DFT results

Compound; Symmetry; Theory; Result
Fe2InSnO6; P1; r²SCAN+U; magnetization 0.10 T
HfPr2S5; Pnma; r²SCAN; "mean Bader atomic volume of praseodymium 18.8 Å³; mean Bader atomic volume of hafnium 12.4 Å³; mean Bader atomic volume of sulfur 24.8 Å³"
Ir5AgS8; F-43m; r²SCAN; "R(450 nm) 38 %; R(550 nm) 36 %; R(633 nm) 36 %; R(650 nm) 36 %"
LaCuPb; P63/mmc; r²SCAN; "Cu NQCC (absolute value) 29.8 MHz; maximum copper nuclear quadrupole resonance (NQR) frequency 14.9 MHz; electric field gradient Vzz at Pb -6.90 ×10²¹ V/m²; EFG asymmetry parameter η at the Pb site 0.00"